Within rev-vdW-DF2, the band of the O-H stretch of OH bonded to Si (2 modes per cell) at the reacting site before the step O-H* + SiMe3(OEt) → O-SiMe2(OEt)* + CH4 on amorphous SiO2 with 4.1 OH per nm² (1.5 nm² cell) (remark: such values missed their lab check in r2SCAN+rVV10; one small patch, and a learned potential made the glass) is found to have a harmonic freq. (intensity-weighted avg.) of 3716 cm-1.